Calculated properties

trigonal B4P2AsSb (#156) was studied in DFT (LDA) (remark: doubtful: the gap is so narrow that the bands may be crossed or inverted), where its calculated minimum direct band gap equals 1.065 eV. trigonal CaNa2Se2 (#164) (constrained to the CaAg2Se2 lattice) was studied in revM06, where its calculated minimum direct band gap equals 5.163 eV. Within CAM-B3LYP, monoclinic RuO4 (#15) is found to have a calculated minimum direct band gap of 6.944 eV. Within MS1, orthorhombic Ag2GeS2Te (#44) is found to have a calculated minimum direct band gap of 0.323 eV.